Computed values

GAM predicts that In₄Al₂P₃As₃ [P3m1, no. 156] has a bulk modulus of 55 GPa.